[DFT (r2SCAN)] Pt26 Sc5 Te10 (P2/m): Wulff shape flatness = 8.41, percentage of total facet area from the dominant form in the equilibrium morphology = 82 %, mean specific surface energy of the Wulff polyhedron = 0.30 J/m2, sphericity of the equilibrium crystal shape = 0.48
[DFT (r2SCAN)] Bi1 N6 W2 Y1(11-20) slab (R3): surface energy σ = 1.23 J/m2
[r2SCAN+rVV10] Cs2 Dy2 S3 Se1 (R-3m): density = 5.42 g cm⁻³, energy above the lowest-energy combination of other phases = 12 meV/atom
[DFT (r2SCAN)] Ta1 W3 (Fm-3m): shear modulus = 128 GPa, Young's modulus = 335 GPa
[DFT (r2SCAN)] Ni3 Sb4 Sm3 (I-43d): formation energy E_f of the most favorable swap defect between two different elements = 3.28 eV
[DFT (r2SCAN)] Al1 Cu1 Ni2 (I4/mmm): bulk modulus B0 = 187 GPa
[G0W0 from r2SCAN] KMgAs (P4/nmm), atoms: as cut: computed G0W0 band gap = 2.45 eV
[r2SCAN+rVV10] Ca8 H16 O15 Te1 (Cm): enthalpy of formation = -1.93 eV/atom
[DFT (r2SCAN)] Ga11 Hf19 Os25 (I4): enthalpy of formation = -0.61 eV/atom
[HSEsol] Ag16 In16 S15 Se16 Te1 (P2): computed band gap Eg = 1.10 eV
[hybrid DFT (HSE06)] Be2 I5 Rb1 (P31m): computed band gap Eg = 4.56 eV
[DFT (r2SCAN)] HfZrGeO6 (P321): bulk modulus B0 = 210 GPa
[DFT (r2SCAN)] Ti2FeCo3Sn2 (Pn-3m): shear modulus = 93 GPa, Young's modulus = 233 GPa
[HSEsol] Bi2WO6 (Pca21): computed band gap Eg = 3.24 eV
[hybrid DFT (HSE06)] Br6 Cl6 Hf1 Mo6 S14 (R-3m): computed minimum vertical gap between the valence and conduction bands = 2.89 eV
[DFT (r2SCAN)] Cu1 La1 Si1 (P63/mmc): enthalpy of formation = -0.67 eV/atom
[r2SCAN+U] Cs8 Fe8 O48 Si15 Sn1 (P1): V/N = 16.9 Å³ per atom
[DFT (r2SCAN)] Hg1 S4 Zn3 (Pmn21): V/N = 21.0 Å³ per atom
[DFT (r2SCAN)] Al1 Be4 Co5 (P4/mmm): density = 6.49 g cm⁻³, energy above the lowest-energy combination of other phases = 19 meV/atom, energy of cohesion = 4.47 eV/atom, electronic density of states at the Fermi level N(EF) = 0.46 per eV per atom
[r2SCAN+D4] Li3Zr2Ir4Te12 (P2/m): magnetic moment per atom = 0.00 μB per atom
[DFT (r2SCAN)] As4 H1 Ni4 Zn4 (Cm): magnetic moment per atom = 0.00 μB per atom
[DFT (r2SCAN)] As6 Ir7 Mg4(211) slab (Im-3m): vacuum work function = 4.14 eV
[DFT (r2SCAN)] N6 Re3 Sc1 (P6322), metal: Al: reductive stability limit versus aluminum metal = 0.95 V, gravimetric aluminum storage capacity in the initial reduction step = 468 mAh/g
[DD-RSH-CAM with spin-orbit coupling] Na2HfGeO5 (P21/c): computed minimum direct energy gap less the fundamental gap with the dielectric-dependent range-separated hybrid DD-RSH-CAM = 0.00 eV
[DFT (r2SCAN)] cadmium oxyorthosilicate (Cd3SiO5) (R3m): V/N = 13.0 Å³ per atom
[r2SCAN+rVV10] S2 Se2 Sn1 Sr3 (Cm): shear modulus = 24 GPa, Young's modulus = 61 GPa
[r2SCAN+rVV10] CuAu-ordered Ga2SbAs (P-4m2): γ_(001) for the most stable termination = 0.94 J/m2
[DFT (r2SCAN)] copper(I) arsenide (Cu3As) (P63/mmc), (10-10) facet: surface energy σ = 0.73 J/m2
[DFT (r2SCAN)] ZrMnFe (Imma), (013) surface: vacuum work function = 3.87 eV
[DFT (r2SCAN)] TiNb3O4 (I4/mmm): density = 6.66 g cm⁻³, energy above the lowest-energy combination of other phases = 11 meV/atom, energy of cohesion = 6.78 eV/atom, electronic density of states at the Fermi level N(EF) = 0.24 per eV per atom
[a learned potential, on slabs that it relaxed and DFT didn't] In2 S2 Se1 (Pbcn): ⟨γ⟩_Wulff (MLIP-relaxed slabs, not DFT-relaxed) = 0.49 J/m2, fractional contribution of the dominant facet family to the Wulff surface area, using MLFF-relaxed rather than DFT-relaxed slabs = 64 %, equilibrium morphology flatness from MLFF-optimised slabs without DFT re-optimisation = 1.24, Wulff shape elongation (MLIP-relaxed slabs, no DFT relaxation) = 1.05, sphericity Ψ of the Wulff construction from slabs optimized with a machine-learned interatomic potential and not with DFT = 0.93
[DFT (r2SCAN)] Ag1 Mo1 O3(110) slab (Pm-3m) (remark: perhaps lowered by a distortion): surface energy σ = 1.12 J/m2